Task: estimate the r2SCAN+D3(BJ) result for InGaSSe in P3m1.
Answer: a 3.799 angstrom, c-axis lattice parameter 8.098 angstrom, volumetric mass density 4.849 g/cm³, avg. NN distance rNN 2.497 angstrom, minimum first-shell distance around Se 2.595 angstrom and maximum distance from Se to its first-shell neighbors 2.595 angstrom

Q: What does DFT (PBEsol) give for CaZnO2 in I41/amd?
A: The elastic stiffness constant C33 is 314.1 GPa, the elastic stiffness constant C44 is 56.19 GPa, the ν_VRH is 0.297, the longitudinal sound speed in the polycrystalline material is 6.661 km s⁻¹, the transverse elastic wave velocity in the polycrystal is 3.576 km s⁻¹ and the Debye temperature from elastic constants is 523.0 K.

Q: What does AM05 give for Cs2InCl5 in I4mm?
A: The volume per atom is 38.2 A^3/atom.

Task: estimate the DFT (PBEsol) result for ErPdSb in F-43m (remark: doubtful: the run may have ended in a false, metastable or unconverged electronic or spin state).
Answer: near-Fermi-level density of states (DOS, window half-width ≈ 0.4 eV) 3.468 states/eV per atom, spin polarisation of the electronic states near the Fermi level -89.02 % and largest local spin magnetic moment μ_spin 2.553 Bohr magnetons

Task: estimate the DFT (PBEsol) result for ZrVN2 in P-6.
Answer: heat of formation -1.32 eV per atom

Task: estimate the MS-B86bl result for K2PbGeBr6 in R3.
Answer: heat of formation -1.15 eV per atom

Q: What does hybrid DFT (HSE06) give for NbTaAl in Imma (on the lattice of NbWAl)?
A: The near-Fermi-level density of states (DOS, window half-width ≈ 0.2 eV) is 0.513 states/eV per atom.

Q: What does r2SCANh+SOC give for Ag3TaS3Se in R3m?
A: The volume per atom is 28.8 A^3/atom.